Calculated properties

monoclinic HfO2 (space group P21/c), F on O's site, charge 0, spin 1/2, on the O site with 3 Hf at a mean 2.08 Å, about C1 symmetry, nucleus: Hf with 7 O at 2.04 to 2.26 Å, 5.66 Å from the atom with the most spin by r2SCAN on HSE06 geometries (remark: hardly checked against measurements for such a metal; the orbital term is left out, and may be large; the isotropic part lacks core polarization) -> ¹⁷⁷Hf Fermi contact hyperfine interaction 15.8 MHz, axial part (A∥ − A_iso)/2 of the ¹⁷⁷Hf hyperfine tensor -0.42 MHz